First-principles data

| compound | space group | system | theory | remark | result |
|---|---|---|---|---|---|
| amorphous InGaZnO4 cooled from the melt at 270 K/ps | - | O atom (of a hydroxyl; neighbours In at 2.15 Å (which has 5 O), In at 2.18 Å (6 O), In at 2.43 Å (7 O); H at 0.978 Å; 0.98 Å from the defect) at interstitial H (charge +1; as a hydroxyl; nearest metals In at 2.6 Å, In at 2.7 Å, In at 2.8 Å, Ga at 2.8 Å and Zn at 2.9 Å) | LAK ΔSCF on r2SCAN geometries | a learned potential made the glass; includes a lasting rearrangement of the glass; without the cell's charged background, about 0.2 eV higher per unit of positive charge | core-level O 1s binding-energy shift (relative to its element's mean in the defect-free film) 1.55 eV |
| (101) surface of α-cristobalite SiO2 with a single-silanol density of 4.9 nm⁻² | - | O atom (bonded to C and Hf; accepting an H bond from O; one of 4 alike) of intact adsorbed Hf(OMe)4, adsorbed at an areal density of 0.61/nm² | r2SCAN ΔSCF on r2SCAN+rVV10 geometries | not checked against measurements | core-level O 1s binding-energy shift (relative to O bonded to C and Hf in gaseous Hf(OMe)4) -0.26 eV; initial-state part of the O 1s shift (relative to O bonded to C and Hf in gaseous Hf(OMe)4) 0.42 eV; final-state (screening) part of the O 1s shift (relative to O bonded to C and Hf in gaseous Hf(OMe)4) -0.68 eV |
| ordered Hf0.5Zr0.5O2 | No. 7 | N_i, polar orthorhombic phase, Hf and Zr in alternate (001) planes, charge -1, on the O site with 2 Zr at 2.04 to 2.16 Å and 1 Hf at 2.13 Å, atom: O with 1 N at 1.48 Å, 3 Zr at 2.22 to 2.77 Å and 2 Hf at 2.36 to 2.87 Å, part of the defect | PBEsol ΔSCF on r2SCAN geometries | such values missed their lab check | core-level O 1s binding-energy shift (relative to the mean over O's sites in the perfect crystal) 1.06 eV |
| SiO2 on Si(001) (model 3) | - | O atom (bonded to 2 Si at 1.63 to 1.65 Å with an angle of 129°; 1.6 Å from the defect's centre; 0.4 Å into the amorphous SiO2 from the interface) at a regular Si-Si bond with added 2 H (charge 0; 0.6 Å into the Si from the interface) in a stack | r2SCAN ΔSCF on HSE06 geometries | atoms' shifts narrowly missed their lab check; one small model of the interface; atoms move off their sites; a lower structure may be missing | core-level O 1s binding-energy shift (relative to the same atom without the defect) -0.02 eV |